r²SCAN predicts that the (1 0 0) surface of potassium lithium zinc oxide (KLiZnO2) (C2/m) (9.3 Å film) has an ionization potential (IP) of 2.9 eV. HSE06 predicts that the (0 1 0) surface of ordered Mg0.4Zn0.6S0.8Se0.2 (Cm) (3.9 Å film) has an ionization potential (IP) of 7.0 eV. HSE06 predicts that the (10-10) surface of scandium silver telluride (ScAgTe2) (P-3m1) (10.8 Å film) has an ionization potential (IP) of 5.6 eV. LDA gives the (1 0 0) surface of Cs2TiBr5I (I4mm) (15.3 Å film) an ionization potential (IP) of 6.3 eV. PBEsol gives the (1 0 0) surface of CaAg2SiSe4 (I222) (7.0 Å film) an ionization potential (IP) of 5.4 eV. HSE06 gives the (001) surface of YAgS2 (P-421m) (16.3 Å film) an ionization potential (IP) of 5.7 eV. HISS predicts that the (11-20) surface of Ac2S2Te (P-3m1) (4.8 Å film) has an ionization potential (IP) of 5.4 eV. AM05 gives the (010) surface of Rb3LaCl6 (C2/m) (8.0 Å film) an ionization potential (IP) of 6.3 eV. PBEsol predicts that the (100) surface of MgSO4 (I-4) (13.1 Å film) has an ionization potential (IP) of 8.2 eV. HSE06 predicts that the (0 1 0) surface of In3GaNAs3 (Cm) (4.0 Å film) has an ionization potential (IP) of 5.9 eV. r2SCAN+rVV10 gives the (1 1 0) surface of cesium rubidium iron fluoride (Cs2RbFeF6) (Fm-3m) (9.7 Å film) an ionization potential (IP) of 5.8 eV. TASK predicts that the (0 1 0) surface of Cs2HOCl (P2_1/m) (9.3 Å film) has an ionization potential (IP) of 4.7 eV. PBEsol predicts that the (0 0 1) surface of AgBS2 (C2/c) (6.9 Å film) has an ionization potential (IP) of 6.1 eV. PBEsol+D3(BJ) predicts that the (0 1 0) surface of ordered NaCl0.8Br0.2 (C2/m) (6.0 Å film) has an ionization potential (IP) of 5.9 eV. GAM predicts that the (0 0 1) surface of beryllium thallium bromide (BeTlBr3) (C2/m) (5.4 Å film) has an ionization potential (IP) of 6.5 eV. PBEsol predicts that the (0 1 0) surface of ordered Cd0.2Zn0.8Se0.8Te0.2 (Imm2) (6.2 Å film) has an ionization potential (IP) of 5.0 eV. r2SCAN+rVV10 predicts that the (11-20) surface of AcScTeO6 (P312) (5.4 Å film) has an ionization potential (IP) of 6.8 eV. r2SCAN+rVV10 predicts that a nanosheet of rhombohedral InSe (3 layers) has an ionization potential (IP) of 5.8 eV. WC gives the (1 0 0) surface of wurtzite-derived BeSiN2 (5.0 Å film) an ionization potential (IP) of 5.6 eV. HSE06+D3 gives a nanosheet of ScSiTe3 (P-31m) (2 layers) an ionization potential (IP) of 5.8 eV. r2SCAN+rVV10 gives a nanosheet of CrSeI (P2_1/m) (1 layer) an ionization potential (IP) of 5.6 eV. PBEsol gives the (010) surface of CaBi2O4 (Fdd2) (8.9 Å film) an ionization potential (IP) of 4.9 eV. r²SCAN gives the (0 1 0) surface of scandium selenide (Sc2Se3) (Fddd) (8.0 Å film) an ionization potential (IP) of 5.5 eV. HLE16 gives the (1 1 0) surface of hafnium oxide (HfO2) (Pca2_1) (7.2 Å film) an ionization potential (IP) of 7.4 eV.